r²SCAN on HSE06 geometries predicts that a substitutional gold atom next to a substitutional antimony atom (AuSi–SbSi) in Si (charge -1, spin 1/2, about Cs symmetry, nucleus: Si with 3 Si at 2.32 to 2.37 Å and 1 Au at 2.37 Å, 2.37 Å from the atom with the most spin, mean of 2 alike) (remark: the isotropic part lacks core polarization) has an isotropic hyperfine interaction with the ²⁹Si nucleus of -103 MHz and an A_dip(²⁹Si) (A∥ = A_iso + 2A_dip) of -21.0 MHz.

hybrid DFT (HSE06) gives Pt on Si's site in 4H-SiC (P63mc) (4H polytype, charge -1, spin 3/2, on the hexagonal site of Si, about C3v symmetry, nucleus: Si with 4 C at 1.84 to 1.90 Å, 3.09 Å from the atom with the most spin, mean of 6 alike) (remark: the isotropic part lacks core polarization) an isotropic hyperfine interaction with the ²⁹Si nucleus of -1.61 MHz and an A_dip(²⁹Si) (A∥ = A_iso + 2A_dip) of -0.27 MHz.